- orthorhombic BiCrNbO6 [Cmm2]: r2SCAN+U effective density of states at the valence band edge at 300 K 7.6e+19 cm^-3, separation of the two highest valence bands in the VBM spin channel 0.42 eV, energy spacing ΔE between the α- and β-spin valence-band tops 0.27 eV
- monoclinic CeCl5Pm [P21/m]: r2SCAN+U effective density of states at the valence band edge at 300 K 4e+20 cm^-3, separation of the two highest valence bands in the VBM spin channel 0.00 eV
- triclinic C24H28Nd2O26 [P-1]: r2SCAN+rVV10 effective density of states at the valence band edge at 300 K 5.6e+20 cm^-3, splitting of the top two valence bands 0.22 eV
- monoclinic Ag2Cs2Te4U [C2/m]: r2SCAN+rVV10 effective density of states at the valence band edge at 300 K 3.7e+19 cm^-3, separation of the two highest valence bands in the VBM spin channel 0.33 eV, energy spacing ΔE between the α- and β-spin valence-band tops 0.17 eV
- Na3Ir2O6 [R-3]: r2SCAN effective density of states at the valence band edge at 300 K 1e+20 cm^-3, separation of the two highest valence bands in the VBM spin channel 0.00 eV, energy spacing ΔE between the α- and β-spin valence-band tops 0.07 eV
- rhombohedral gadolinium(II) iodide (GdI2) [R3m]: r2SCAN+rVV10 effective density of states at the valence band edge at 300 K 5.8e+18 cm^-3, separation of the two highest valence bands in the VBM spin channel 2.83 eV, energy spacing ΔE between the α- and β-spin valence-band tops 2.95 eV
- monoclinic C3H15Cl3MnNO3P [P21]: r2SCAN+rVV10 effective density of states at the valence band edge at 300 K 6.1e+20 cm^-3, separation of the two highest valence bands in the VBM spin channel 0.00 eV, energy spacing ΔE between the α- and β-spin valence-band tops 1.91 eV
- rhombohedral Cr8FeS16Zn3 [R3m]: r2SCAN effective density of states at the valence band edge at 300 K 2.1e+20 cm^-3, separation of the two highest valence bands in the VBM spin channel 0.70 eV, energy spacing ΔE between the α- and β-spin valence-band tops 0.64 eV
- C16H12Cl2CoN8 [P-1]: r2SCAN+rVV10 effective density of states at the valence band edge at 300 K 2.6e+20 cm^-3, separation of the two highest valence bands in the VBM spin channel 0.08 eV, energy spacing ΔE between the α- and β-spin valence-band tops 0.47 eV
- orthorhombic MoO6Sr2V [Cmmm]: r2SCAN+U effective density of states at the valence band edge at 300 K 6.5e+19 cm^-3, separation of the two highest valence bands in the VBM spin channel 0.64 eV, energy spacing ΔE between the α- and β-spin valence-band tops 0.37 eV
- triclinic AmCaCrO4 [P-1]: r2SCAN+U effective density of states at the valence band edge at 300 K 1.6e+21 cm^-3, separation of the two highest valence bands in the VBM spin channel 0.01 eV, energy spacing ΔE between the α- and β-spin valence-band tops 0.02 eV
- cubic Cl6Fr2Ru [Fm-3m]: r2SCAN+rVV10 effective density of states at the valence band edge at 300 K 1.2e+21 cm^-3, separation of the two highest valence bands in the VBM spin channel 1.16 eV, energy spacing ΔE between the α- and β-spin valence-band tops 0.59 eV
- cubic La2Np2O7 [Fd-3m]: r2SCAN effective density of states at the valence band edge at 300 K 1.3e+21 cm^-3, separation of the two highest valence bands in the VBM spin channel 0.00 eV, energy spacing ΔE between the α- and β-spin valence-band tops 2.71 eV
- monoclinic Ca3CuO6Rh [C2/c]: r2SCAN effective density of states at the valence band edge at 300 K 2e+20 cm^-3, separation of the two highest valence bands in the VBM spin channel 0.00 eV, energy spacing ΔE between the α- and β-spin valence-band tops 0.14 eV
- orthorhombic Cs2Pd3Se6U [Fmmm]: r2SCAN+rVV10 effective density of states at the valence band edge at 300 K 4.1e+19 cm^-3, separation of the two highest valence bands in the VBM spin channel 0.17 eV, energy spacing ΔE between the α- and β-spin valence-band tops 0.51 eV
- monoclinic AgO4Se [C2/c]: r2SCAN effective density of states at the valence band edge at 300 K 4.8e+19 cm^-3, separation of the two highest valence bands in the VBM spin channel 0.35 eV, energy spacing ΔE between the α- and β-spin valence-band tops 0.93 eV